Calculated properties

When the (010) surface of CoAgAs4 in P21/c (9.0 Å film) is calculated with DFT (PBE), the mean nearest-neighbour (NN) spacing is 2.351 Å, the film thickness t from the outermost nuclear positions is 7.405 Å and the closest atom–atom distance is 2.302 Å.
We ran DFT (PBE) on the (001) surface of Ti2Sb in I4/mmm (22.2 Å film) and found that its mean nearest-neighbour (NN) spacing is 2.782 Å, its film thickness t from the outermost nuclear positions is 19.24 Å and its closest atom–atom distance is 2.773 Å.
We ran DFT (PBEsol) on an orthorhombic HfTiSi4(0 1 0) slab in No. 38 (5.4 Å thick film) and found that its mean nearest-neighbour (NN) spacing is 2.506 Å, its film thickness t from the outermost nuclear positions is 3.865 Å and its closest atom–atom distance is 2.379 Å.
When the (11-20) surface of Si2CGe in P3m1 (5.2 Å film) is calculated with DFT (PBEsol), the mean nearest-neighbour (NN) spacing is 2.046 Å, the film thickness t from the outermost nuclear positions is 4.641 Å and the closest atom–atom distance is 1.756 Å.
When a (0001) film of HfSn2 (about 13 Å thick, with Pb for the outermost Sn) is calculated with DFT (PBE), the mean nearest-neighbour (NN) spacing is 2.970 Å, the distance between the outermost atomic planes is 10.90 Å and the distance from a substituent to the closest unsubstituted atom of the slab is 3.204 Å.
When a (010)-oriented film of HfSnO4 (~10 Å slab cut parallel to {110} of the tetragonal parent structure, with S occupying the outermost O sites) is calculated with DFT (PBEsol), the mean nearest-neighbour (NN) spacing is 2.089 Å, the distance between the outermost atomic planes is 10.67 Å and the distance from a substituent to the closest unsubstituted atom of the slab is 2.398 Å.
We ran r2SCAN meta-GGA on a chalcopyrite ZnSnSb2(1 1 0) slab (4.4 Å thick film) and found that its mean nearest-neighbour (NN) spacing is 2.667 Å, its film thickness t from the outermost nuclear positions is 2.976 Å and its closest atom–atom distance is 2.602 Å.
We ran DFT (PBEsol) on the (11-20) surface of Sn3CGe2 in P3m1 (4.1 Å film) and found that its mean nearest-neighbour (NN) spacing is 2.354 Å, its film thickness t from the outermost nuclear positions is 3.192 Å and its closest atom–atom distance is 2.074 Å.
We ran DFT (PBEsol) on an orthorhombic SrFe2O3(1 0 0) slab in No. 65 (3.8 Å thick film) and found that its mean nearest-neighbour (NN) spacing is 1.988 Å, its film thickness t from the outermost nuclear positions is 2.093 Å and its closest atom–atom distance is 1.875 Å.
When an orthorhombic NaNO2(1 1 0) slab in No. 44 (5.9 Å thick film) is calculated with r2SCAN meta-GGA, the mean nearest-neighbour (NN) spacing is 1.539 Å, the film thickness t from the outermost nuclear positions is 3.942 Å and the closest atom–atom distance is 1.256 Å.
We ran DFT (PBEsol) on a hexagonal ScHfSi(10-10) slab in No. 194 (4.0 Å thick film) and found that its mean nearest-neighbour (NN) spacing is 2.746 Å, its film thickness t from the outermost nuclear positions is 3.351 Å and its closest atom–atom distance is 2.688 Å.
When a rhombohedral GaAlAsSb(11-20) slab in No. 160 (4.2 Å thick film) is calculated with DFT (PBE), the mean nearest-neighbour (NN) spacing is 2.487 Å, the film thickness t from the outermost nuclear positions is 2.939 Å and the closest atom–atom distance is 2.424 Å.
We ran DFT (PBE) on a hcp Cs(0001) slab (4.4 Å thick film) and found that its mean nearest-neighbour (NN) spacing is 5.552 Å, its film thickness t from the outermost nuclear positions is 0.000 Å and its closest atom–atom distance is 5.552 Å.
When an orthorhombic NbW(0 1 0) slab in No. 65 (11.4 Å thick film) is calculated with DFT (PBE), the mean nearest-neighbour (NN) spacing is 2.753 Å, the film thickness t from the outermost nuclear positions is 9.160 Å and the closest atom–atom distance is 2.685 Å.
We ran DFT-LDA on an orthorhombic CuS(0 0 1) slab in No. 63 (5.3 Å thick film) and found that its mean nearest-neighbour (NN) spacing is 2.213 Å, its film thickness t from the outermost nuclear positions is 2.860 Å and its closest atom–atom distance is 2.213 Å.
We ran DFT (PBE) on the (110) surface of zinc-blende InSb in F-43m (18.8 Å film) and found that its mean nearest-neighbour (NN) spacing is 2.860 Å, its film thickness t from the outermost nuclear positions is 16.99 Å and its closest atom–atom distance is 2.842 Å.